Calculated properties

HSE06+BSE gives langasite-type La3Ga5SnO14 (biaxially strained by -3% in the (0001) plane) a refractive index at 589 nm with excitons of 1.994.